Formula, Symmetry, System, Functional, Remark, Result
MoTa2W3, P2/m, -, LDA (VWN), -, calculated band gap Eg 0.00 eV
Mg5N2Sb2Sr, I4/mmm, -, PET-OMat-S+D3(BJ) (machine-learned potential), -, Debye temperature (elastic) 432.8 K
K3Rb3S2Se3Te, R3, -, PET-OMat-S (machine-learned potential), -, average volume per atom 38.4 Å³ per atom
AlCdPt2, P4/mmm, -, PBEsol+SOC, -, average volume per atom 15.4 Å³ per atom
In2O5Pb3Se, P4/mmm, -, HSE06 hybrid DFT, -, calculated density 8.853 g/cm³; nearest-neighbor distance averaged over all atoms 2.369 Å; a 4.158 Å; unit-cell edge length c 10.96 Å; d_avg (Pb site to first-shell neighbours) 2.864 Å
Al3Ti4, P6/mmm, -, rMS-RPBEl, -, formation energy per atom -0.35 eV per atom
CdPbSTe, Pmm2, -, PET-OMAD-S (machine-learned potential), -, Hill shear modulus 16.52 GPa; E_VRH 42.50 GPa; VRH Poisson's ratio 0.286; polycrystalline P-wave velocity 2.846 km/s; vt (polycrystal) 1.558 km/s; Debye temperature (elastic) 167.9 K
ZnAu2SiS4, Pmn21, -, MGGAC, -, calculated band gap Eg 2.26 eV
CoNiPt2Si2, R3m, "(0001) biaxial strain, ε = +0.75%", r2SCAN+rVV10, -, DOS within ~0.2 eV of EF 0.322 states/eV per atom; elastic strain energy 1.298 meV/atom; mean in-plane stress σ∥ (positive = tensile) 1.946 GPa
VWS2Te2, P3m1, -, rVV10, -, formation energy per atom -0.48 eV per atom
AsB5P2Sb2, R3m, -, PET-MAD-S 1.6 (machine-learned potential), -, average volume per atom 14.6 Å³ per atom
AgF6GeTl, P312, "(0001) biaxial strain, ε = -1.5%", DD-r2SCANH, -, calculated direct band gap 7.940 eV
AlAs4B2Ga, Amm2, -, DFT-LDA, doubtful, electron band mass 0.49 m0
CdMg3O4, R-3m, -, WC, doubtful, hole effective mass mh* harmonically averaged over directions 0.967 m0
HfZrTa2V4Ge4, I4mm, -, vdW-DF3-opt2, -, calculated band gap Eg 0.00 eV
Bi2OSe2, C2/m, -, r2SCAN+D3(BJ), -, a 11.41 Å; length of lattice vector b 4.194 Å; unit-cell edge length c 10.85 Å; calculated density 7.769 g/cm³; nearest-neighbor distance averaged over all atoms 2.476 Å; conventional unit cell angle β 102.9 deg
AsGa3P3Sb, R3m, -, OFR2, -, DOS within ~0.2 eV of EF 0.339 states/eV per atom
Mn7Ir, I4/mmm, -, r2SCAN meta-GGA, doubtful, DOS within ~0.2 eV of EF 0.669 states/eV per atom; near-EF spin polarization -8.30 %; maximum site-projected spin moment 3.902 Bohr magnetons
AgAl5TaTi, P4/mmm, -, SevenNet-l3i5 (machine-learned potential), -, bulk elastic modulus 120 GPa
Ba2InNa, Fm-3m, -, SCAN+rVV10, -, average volume per atom 40.8 Å³ per atom
Ag2AsAuSe4, I-4, -, r2SCAN meta-GGA, without LO-TO splitting, maximum zone-center phonon frequency (no LO-TO splitting) 239 cm⁻¹
Ti3Co2In3, P-62m, -, DFT (PBEsol), -, DOS within ~0.2 eV of EF 0.559 states/eV per atom; Hill shear modulus 69.88 GPa; E_VRH 179.0 GPa; second-order elastic constant C11 236.9 GPa; second-order elastic constant C12 100.8 GPa; second-order elastic constant C13 86.14 GPa
AlIn2P3, P-3m1, "(0001)-plane biaxial strain: -3%, cell clamped out of plane", r2SCAN+rVV10, -, DOS within ~0.2 eV of EF 0.407 states/eV per atom; elastic strain energy 25.00 meV/atom; mean in-plane stress σ∥ (positive = tensile) -7.521 GPa
Hg6STe5, C222, -, PET-OMAD-S (machine-learned potential), without LO-TO splitting, maximum zone-center phonon frequency (no LO-TO splitting) 227 cm⁻¹